Formula & Space group & Method & Result \\
\hline
Al1 Mo1 Ru1 & I4mm & DFT (PBEsol) & density of states within about 0.2 eV of the Fermi energy 0.515 states/eV per atom; ⟨v$_F$⟩ 4.390 10⁵ m/s; shear modulus (VRH average) 124.8 GPa; Hill Young's modulus E$_H$ 317.4 GPa; elastic constant C$_{11}$ 392.0 GPa; elastic constant C$_{12}$ 128.8 GPa \\
Al5 Ni4 Pt1 & P4/mmm & LDA (VWN) & density of states within about 0.2 eV of the Fermi energy 0.401 states/eV per atom \\